Computed values

With PBEsol, we obtain for the (11-20) surface of Nb2W3Mo4 (P-3m1) (4.5 Å film) a γ_surf of 3.08 J m⁻².